Simulation summary

Calculations on the band of the O-H stretch of OH bonded to Si (the higher in wavenumber of 2 such; one mode per cell) at the reacting site after the step O-HfCl3* + Me2NNH2 → O-HfCl2(NHNMe2)* + HCl (earlier: HfCl4 binds at O-H and loses Cl as HCl) on (101)-oriented alpha-cristobalite SiO2 with 4.9 Q3 Si-OH surface sites per nm² (A_cell = 1.6 nm²) with DFT (PBEsol) (remark: the product may have lower forms) yield a mean length of the stretching bonds of 0.970 Å.